a-In–Ga–Zn–O with cation ratio In:Ga:Zn = 2:2:1, O atom (bonded to 3 In and 1 Zn; 2.90 Å from the defect) at interstitial H (charge -1; as a hydroxyl; nearest metals Zn at 2.5 Å, In at 2.7 Å, Zn at 2.7 Å, In at 3.0 Å and Ga at 3.1 Å) by r2SCAN (remark: such values missed their lab check; a learned potential made the glass; metals trap two of the electrons, and in HSE06 such forms are almost never as stable as charge +1) -> ¹⁷O quadrupole coupling constant (C_Q) 1.68 MHz, η<sub>Q</sub> 0.54
InGaZnO<sub>4</sub> in the amorphous phase, O atom (bonded to 3 In and 1 Zn; 3.37 Å from the defect) at an O vacancy (charge +2; the missing O was bonded to 3 In and 1 Ga; nearest metals Ga at 2.1 Å, In at 2.3 Å, In at 2.4 Å, In at 2.5 Å and Zn at 3.1 Å) by HSE06 on r2SCAN geometries (remark: such values missed their lab check; a learned potential made the glass; includes a lasting rearrangement of the glass) -> ¹⁷O quadrupole coupling constant (C_Q) -3.80 MHz
amorphous indium-gallium oxide (3:1 In:Ga), O atom (bonded to 2 In and 1 Ga at 1.86 to 2.20 Å), defect-free, quenched sample 1 by HSE06 on r2SCAN geometries (remark: such values missed their lab check; a learned potential made the glass) -> ¹⁷O quadrupole coupling constant (C_Q) 5.50 MHz
amorphous In-Ga-Zn oxide (In:Ga:Zn = 1:3:2), O atom (bonded to 1 In and 2 Ga; 2.12 Å from the defect) at interstitial H (charge +1; as a hydroxyl; nearest metals Zn at 2.4 Å, In at 2.5 Å, In at 2.8 Å, Ga at 2.9 Å and Zn at 2.9 Å) by r2SCAN (remark: such values missed their lab check; a learned potential made the glass) -> ¹⁷O quadrupole coupling constant (C_Q) 4.34 MHz, η<sub>Q</sub> 0.28
amorphous indium-zinc oxide (1:1 In:Zn), O atom (bonded to 2 In and 2 Zn; 2.61 Å from the defect) at an O vacancy (charge +2; the missing O was bonded to 1 In and 3 Zn; nearest metals Zn at 2.3 Å, Zn at 2.3 Å, Zn at 2.5 Å, In at 2.5 Å and Zn at 3.0 Å) by r2SCAN (remark: such values missed their lab check; a learned potential made the glass) -> ¹⁷O quadrupole coupling constant (C_Q) 3.08 MHz, η<sub>Q</sub> 0.65
a-In–Ga–Zn–O with cation ratio In:Ga:Zn = 4:1:1, O atom (bonded to 4 In; 2.65 Å from the defect) at an O vacancy holding one H (charge -1; as H on metal; the missing O was bonded to 4 In; nearest metals Ga at 1.7 Å, In at 1.7 Å, In at 1.8 Å, In at 3.2 Å and Zn at 3.6 Å) by LAK on r2SCAN geometries (remark: such values missed their lab check; a learned potential made the glass; it may ionize in a larger cell; metals trap two of the electrons, and in HSE06 such forms are almost never as stable as charge +1) -> ¹⁷O quadrupole coupling constant (C_Q) -1.52 MHz
a-In–Ga–Zn–O with cation ratio In:Ga:Zn = 2:1:2, O atom (bonded to 1 In, 1 Ga and 2 Zn; 3.85 Å from the defect) at interstitial H (charge -1; as a hydroxyl; nearest metals Zn at 2.6 Å, In at 2.7 Å, In at 2.7 Å, In at 2.8 Å and Zn at 3.0 Å) by LAK on r2SCAN geometries (remark: such values missed their lab check; a learned potential made the glass; metals trap two of the electrons, and in HSE06 such forms are almost never as stable as charge +1; includes a lasting rearrangement of the glass) -> ¹⁷O quadrupole coupling constant (C_Q) -2.23 MHz
a-In–Ga–Zn–O with cation ratio In:Ga:Zn = 5:1:6, O atom (bonded to 2 In and 2 Zn; 2.92 Å from the defect) at interstitial H (charge -1; as a hydroxyl; nearest metals Zn at 2.3 Å, Zn at 2.3 Å, Zn at 2.5 Å, In at 2.6 Å and Ga at 2.7 Å) by r2SCAN (remark: such values missed their lab check; a learned potential made the glass; it may ionize in a larger cell; metals trap two of the electrons, and in HSE06 such forms are almost never as stable as charge +1; includes a lasting rearrangement of the glass; the sign means little, as η is near 1) -> ¹⁷O quadrupole coupling constant (C_Q) 4.17 MHz, η<sub>Q</sub> 0.97